crystal  system  functional  remark  result
Tb-doped antipolar orthorhombic Pbca Hf<sub>0.5</sub>Zr<sub>0.5</sub>O<sub>2</sub> with 12.5% Tb on the cation sites and 3.12% charge-compensating O vacancies on the O sites  unstressed, disorder represented by a single Hf<sub>14</sub>Zr<sub>14</sub>Tb<sub>4</sub>O<sub>62</sub> quasirandom cell  r2SCAN+rVV10  -  CN_eff(Tb) 6.7; d<sub>mean</sub>(Tb), bond length 2.305 Å; CN_eff(Hf) 6.6; d<sub>mean</sub>(Hf), bond length 2.125 Å; CN_eff(Zr) 6.6; d<sub>mean</sub>(Zr), bond length 2.143 Å
extra hydrogen atom in an interstitial position near the Al<sub>2</sub>O<sub>3</sub>/SiC(0001) boundary (4H polytype)  2.4 Å from interface 2 on the amorphous Al<sub>2</sub>O<sub>3</sub> side, C face (000-1) of 4H-SiC, q = +1: 1 O bonds, q = -1: 2 Al bonds  HISS  one site in one model; the H stays a proton, with its electrons on the stack's own atoms; its depth differs with its charge; the same calculation in HSE06 missed its lab check  U_eff = E(q+1) + E(q−1) − 2E(q) at q = 0 -4.34 eV
rutile TiO2 with 1 Ce for Ti in 16 formula units  stress-free, space group Cm, the ideal rutile cell's axes a ≤ b  PBEsol  not checked against measurements; the rutile cell can't hold a distortion that may lower it; functionals disagree on how polar it is; its symmetry isn't settled; undoped rutile TiO2 comes out much too soft; includes local shifts around the defects  polar displacement parallel to a averaged over titanium sites 0.000 Å; average polar displacement of Ti along b 0.000 Å; average c-axis polar displacement of titanium atoms 0.087 Å
the reaction SiH3N(CH3)2* → N(CH3)2* + SiH3* on Ni-terminated δ-Ni2Si(100) (axes b < a < c) precovered with 13.4 Si per nm²  1.05 nm² cell  optB88-vdW//rev-vdW-DF2  the same calculation in rev-vdW-DF2 missed its lab check on clean surfaces' barriers; the surface itself rearranges; it binds differently on the clean surface  transition-state destabilization relative to the clean surface, both energies referenced to the gas (positive = less stable) 0.87 eV